Compound; Case; Method; Remark; Result
tetragonal (P42/nmc) Hf0.5Zr0.5O2 with Ge on 6.25% of the cation sites; clamped to the polar phase's (001) plane at -3% biaxial strain, in its own lowest orientation, one quasi-random Hf15Zr15Ge2O64 cell; r2SCAN+rVV10; the tetragonal cell is distorted, and is tetragonal only on average; "average AIM (Bader) charge of Ge 2.52 e; average AIM (Bader) charge of Hf 2.73 e; average AIM (Bader) charge of Zr 2.69 e; average AIM (Bader) charge of O -1.35 e"
ZrO2:Ge (Pca2₁, Ge on 6.25% of cation sites); coherent with the (001) plane of the polar phase at -2% biaxial strain, in its own most stable orientation, one SQS supercell (Zr30Ge2O64); r2SCAN+rVV10; -; "average AIM (Bader) charge of Ge 2.51 e; average AIM (Bader) charge of Zr 2.69 e; average AIM (Bader) charge of O -1.34 e"